Crystal & Space group & Method & Result \\
\hline
orthorhombic strontium hafnium telluride SrHfTe$_{3}$ & Pnma & r2SCAN+rVV10 & Sr-4d N(E$_{F}$) per eV per Sr atom 0.010; Hf-5d N(E$_{F}$) per eV per Hf atom 0.048; Te-5s N(E$_{F}$) per eV per Te atom 0.00; Te-5p N(E$_{F}$) per eV per Te atom 0.021 \\
La2AgGa & Fm-3m & r²SCAN & La-5d N(E$_{F}$) per eV per La atom 1.04; La-4f N(E$_{F}$) per eV per La atom 0.082; Ag-4d N(E$_{F}$) per eV per Ag atom 0.095; Ga-4s N(E$_{F}$) per eV per Ga atom 0.032; Ga-4p N(E$_{F}$) per eV per Ga atom 0.63 \\
tetragonal yttrium rhodium boride YRh$_{4}$B$_{4}$ & P4$_{2}$/nmc & r²SCAN & Y-4d N(E$_{F}$) per eV per Y atom 0.59; Rh-4d N(E$_{F}$) per eV per Rh atom 0.55; B-2p N(E$_{F}$) per eV per B atom 0.27 \\
cubic vanadium nickel boride V$_{2}$Ni$_{21}$B$_{6}$ & Fm$\bar{3}$m & r²SCAN & V-3d N(E$_{F}$) per eV per V atom 1.52; Ni-3d N(E$_{F}$) per eV per Ni atom 0.73; B-2p N(E$_{F}$) per eV per B atom 0.21 \\
monoclinic manganese nickel phosphide MnNiP$_{4}$ & P2/m & r²SCAN & Mn-3d N(E$_{F}$) per eV per Mn atom 0.22; Ni-3d N(E$_{F}$) per eV per Ni atom 0.12; P-3p N(E$_{F}$) per eV per P atom 0.058 \\
CeAu4Zn2 & I4/mmm & r²SCAN & Ce-5d N(E$_{F}$) per eV per Ce atom 0.87; Ce-4f N(E$_{F}$) per eV per Ce atom 0.85; Au-5d N(E$_{F}$) per eV per Au atom 0.063; Zn-3d N(E$_{F}$) per eV per Zn atom 0.005 \\
monoclinic Bi$_{5}$O$_{2}$S$_{5}$ & C2/m & r²SCAN & Bi-6s N(E$_{F}$) per eV per Bi atom 0.006; Bi-6p N(E$_{F}$) per eV per Bi atom 0.39; O-2p N(E$_{F}$) per eV per O atom 0.044; S-3p N(E$_{F}$) per eV per S atom 0.057 \\
tetragonal intermetallic Ti$_{5}$Ir$_{4}$In & P4/mmm & r²SCAN & Ti-3d N(E$_{F}$) per eV per Ti atom 0.82; Ir-5d N(E$_{F}$) per eV per Ir atom 0.25; In-5s N(E$_{F}$) per eV per In atom 0.023; In-5p N(E$_{F}$) per eV per In atom 0.15 \\